compound & space group & system & functional & remark & result \\
\hline
Co(0001) (clean surface) & - & surface Co atom (bonded to 9 Co, and to W of the adsorbate; 0.1 Å above the adsorbate-free surface's top heavy atom) beside reacted W(CO)6 (split into C5O5W (on Co) and CO (on Co)), adsorbed at a surface density of 1.19 × 10¹⁴ per cm² & r2SCAN ΔSCF on r2SCAN+rVV10 geometries & its lab check passed, but had no case like this; its calibration, in a metal, may not carry over; other products may be lower; about the mean of a spin-split line & core-level Co 2p3/2 binding energy (from the Fermi level, calibrated to one measured line) 778.31 eV \\
gaseous IrI(CO)⁺ & - & doublet, cation of: carbonyliodoiridium & PBE0-D3(BJ)//ωB97X-D3(BJ) & - & electronic energy of the quartet relative to the doublet 0.59 eV \\
dissociation of Si(CH$_{3}$)$_{3}$(OC(CH$_{3}$)(CHC(CH$_{3}$)(O)))* into acac* and Si(CH$_{3}$)$_{3}$* on the Ir(111) surface & - & acac: acetylacetonate & optB88-vdW//rev-vdW-DF2 & the same calculation in rev-vdW-DF2 missed its lab check & activation barrier from the adsorbed reactant 1.33 eV; energy of the transition state relative to the gas-phase reactant -0.93 eV \\
Cu native-oxide surrogate, Cu$_{2}$O(100) with 5.6 bridging OH per square nanometer & - & reaction O-H* + Mo(NtBu)2(NMe2)2 → O-Mo(NtBu)(NHtBu)(NMe2)2* (Mo(NtBu)2(NMe2)2 = bis(tert-butylimido)bis(dimethylamido)molybdenum), cell footprint 1.43 nm² & HSE06-D3(BJ)//r2SCAN+rVV10 & not checked against measurements & reaction energy (from the separated reactants to the adsorbed products) -1.53 eV \\
cubic RuAl (ruthenium aluminide) & Pm$\bar{3}$m, no. 221 & molybdenum atoms randomly occupying aluminum lattice sites, 11.8 defects per 100 lattice sites, i.e. 24% of the Al sublattice & r2SCAN on PBEsol geometries & - & rough share of the projected density of states at the Fermi level (on Ru) 86 %; rough share of the projected density of states at the Fermi level (on Al) 1 %; rough share of the projected density of states at the Fermi level (on Mo) 14 % \\
N diffusion into the Si-terminated TaSi$_{2}$(10$\bar{1}$2) surface & - & θ_N = 1.0 atoms/nm², lowest surface minimum → lowest subsurface minimum ≤ 2.15 Å deep & RPBE + harmonic transition-state theory on rescaled rev-vdW-DF2 geometries and vibrations & not checked against measurements & log10 of the rate constant in s⁻¹ (200 °C) -10.6; log10 of the rate constant in s⁻¹ (300 °C) -6.5; log10 of the rate constant in s⁻¹ (400 °C) -3.6 \\
a-SiO$_{2}$ with a surface OH coverage of 4.1 per nm² & - & reaction [CH3O3S]* + HfCl4 → Cl* + [CH3O3S]HfCl3 at a full inhibitor layer of methanesulfonic acid (bound by MeSO3H + OH* → CH3SO3* + H2O; 3.4 per nm²), A = 1.45 nm², P = 10 Pa & transition-state theory on ωB97M-V//r2SCAN+rVV10 & not checked against measurements; one patch of a glass that a learned potential made; the slab has a lower form; with estimated vibrations & Arrhenius activation energy of the reaction from the adsorbed state (250 °C) 1.34 eV; log10 of the rate constant of the reaction from the adsorbed state in s⁻¹ (250 °C) 0.2; log10 of the reverse rate constant in s⁻¹ (250 °C) 5.4; Arrhenius activation energy of desorption of the gaseous product (250 °C) 1.38 eV; log10 of the rate constant of desorption of the gaseous product in s⁻¹ (250 °C) 7.0; log10 of the reaction probability per collision (250 °C) -4.4 \\
NH$_{3}$ adsorbed on hydroxylated hexagonal La$_{2}$O$_{3}$(0001) with 10.0 OH per nm² & - & non-dissociative adsorption, θ = 0.83 nm⁻² & r2SCAN+rVV10 & one of several forms of this termination; the surface is metastable, as it has a lower form; a bond of the surface opens & net Bader charge on the adsorbate 0.01 e; vacuum level shift on adsorption 0.02 eV \\